GaAs (F-43m) with Tl on 6.25% of the Ga sites (1.4×10²¹ cm⁻³), periodic array of neutral dopants, at the undoped r2SCAN lattice, no spin-orbit coupling | LAK on r²SCAN geometries (remark: not checked against measurements) | number of free carriers per dopant in the host's bands 0.00
an O vacancy near the interface of Si4O5N2 on Si(001), 1.3 Å into the Si from interface 2, total charge +1, reaction: Si-H-Si → Si-Si + H on a nearby anion | r²SCAN + transition-state theory with a kT/h prefactor (remark: one path at one site in one model; the products have a lower arrangement; not checked against measurements) | log10 of the zero-point-corrected reverse rate per second (at 125 °C) 5.7 | log10 of the zero-point-corrected reverse rate per second (at 400 °C) 8.9